Computed values

At the PBEsol level, SrPd5Ge2 in Immm shows a mean atomic volume of 17 Å3/atom.
At the LDA level, MoW5Ir4Ni2 in #8 shows an electronic DOS in a window of about ±0.4 eV centered on the Fermi energy of 0.761 states/eV per atom.
At the RS-DDH level, C9F5N in #2 (remark: doubtful: the k-mesh, or the interpolation on it, may be too coarse) shows a calculated band gap of 5.5 eV.
According to r²SCAN, ZrTiTa2Si4Ge4 in #25 has an enthalpy of formation of -0.3 eV atom⁻¹.
At the SCAN+rVV10 level, silica in #141 (anatase polymorph as input) shows an enthalpy of formation of -2.9 eV atom⁻¹. Experiment gives SiO2 (α-quartz, P3221) a formation enthalpy of -910.7 kJ/mol (298 K).
According to GLLB-SC, Zr3GeO8 in #121 (remark: doubtful) has a hole effective mass m_h* harmonically averaged over directions of 2.436 m0.
According to LDA, CaInSn4 in #71 has a reflectance at 589 nm of 75.56 %, an index of refraction n for 589 nm light of 2.095, a k at 589 nm of 4.971, an index of refraction n for 193 nm light of 0.390 and a k at 193 nm of 1.992.
According to GFN1-xTB (tight binding), ZrIr7 in #225 (uniaxial [110] strain of -2%) has an elastic strain energy of 5.665 meV per atom and an applied uniaxial stress (σ > 0 for tension) of -5.853 GPa.
According to HSE06, lithium hexafluorostannate in #162 has a calculated band gap of 7.6 eV.
According to SevenNet-0+D3(BJ) (machine-learned potential), Cd2BiPS6 in #36 (remark: without LO-TO splitting) has an ω_max(Γ) of 523 cm^-1.
At the HSE06+D3 level, LaFCl2 in #194 ((0001) plane strained biaxially by +1.6%) shows a lattice parameter along the a axis of 4.224 Å, a unit cell dimension c of 12.96 Å, a crystal density of 3.793 g/cm^3, an average nearest-neighbor distance of 2.719 Å, a shortest Cl–neighbor distance in the first coordination shell of 2.998 Å and a maximum distance from Cl to its first-shell neighbors of 2.998 Å.
At the LDA level, beta-brass (CuZn) ((111) plane strained biaxially by +1.5%) shows a lowest ω_opt(Γ) (< 0 if imaginary) of 215.8 cm^-1.